r2SCAN+rVV10 predicts that a free-standing (110) film of 12 cation layers cut from monoclinic (P21/c) Hf0.5Zr0.5O2 (Hf and Zr in alternate planes, bare) (remark: not checked against measurements) has a ⟨d_bond⟩ in cation layer 7 from the higher-E_vac face of 2.134 Å, a ⟨d_bond⟩ in cation layer 8 from the higher-E_vac face of 2.133 Å, a ⟨d_bond⟩ in cation layer 9 from the higher-E_vac face of 2.132 Å, a ⟨d_bond⟩ in cation layer 10 from the higher-E_vac face of 2.126 Å, a ⟨d_bond⟩ in cation layer 11 from the higher-E_vac face of 2.130 Å and a ⟨d_bond⟩ in cation layer 12 from the higher-E_vac face of 2.072 Å. r2SCAN+rVV10 gives a polar o-phase (Pca21) ZrO2 (101) film with 12 layers of metal ions and vacuum on both sides (P ∥ c, F⁻(ads) on the P+ face and substitutional F_O on the P− face, 1 of each per 37 Å² cell) (remark: not checked against measurements) a mean cation–anion bond length in cation layer 7 (numbered from the positively polarized face) of 2.148 Å, a mean cation–anion bond length in cation layer 8 (numbered from the positively polarized face) of 2.147 Å, a mean cation–anion bond length in cation layer 9 (numbered from the positively polarized face) of 2.144 Å, a mean cation–anion bond length in cation layer 10 (numbered from the positively polarized face) of 2.147 Å, a mean cation–anion bond length in cation layer 11 (numbered from the positively polarized face) of 2.144 Å and a mean cation–anion bond length in cation layer 12 (numbered from the positively polarized face) of 2.060 Å.